Simulation summary

AuCuAgI4 (space group I-4); PBEsol; average volume per atom 31.6 Å³/atom
ordered Hf0.5Zr0.5O2 (space group Pm), 1 + 1 superlattice; HSE06; average volume per atom 11.2 Å³/atom
Cs3Ag2I (space group P4/mmm); r²SCAN; average volume per atom 46.0 Å³/atom
AlNi2 (space group I4/mcm); PBEsol; average volume per atom 11.9 Å³/atom
LaAlTeSe (space group Pm), 1 + 1 superlattice; M11-L; hole conductivity effective mass (directional harmonic mean) 0.510 m0
Cr3Si-type AlMo3; HSE06; calculated VBM–CBM gap 0.00 eV [experimental value: band gap = 0 eV (A15, a metal, no gap)]
MoVHf8 (space group P2_1/m), 2 + 2 superlattice; MACE-MPA-0 (machine-learned potential); bulk modulus B 113 GPa
BiPbSnSbO4Cl2 (space group Cm), 2 + 2 superlattice; r²SCAN; formation enthalpy -1.43 eV per atom
PtNbSi (space group Pnma); PBEsol; N(E) within ~0.4 eV of E_F 0.577 states/eV per atom
PbGe5 (space group P2_1/m); LDA; N(E) within ~0.4 eV of E_F 0.120 states/eV per atom
SnCuCo2 (space group Amm2); r²SCAN; N(E) within ~0.4 eV of E_F 0.864 states/eV per atom; degree of spin polarisation around E_F -59.89 %; maximum local spin moment 1.631 μ_B
LuOBr, sheet, two layers, turned 180°, Br over O; HSE06+D3; electron affinity 2.83 eV